Computed values

Al7 Cd1 Ir2 Sr2 (P2/m) by r2SCAN → average distance from the Sr site to its 13 nearest neighbors 3.398 Å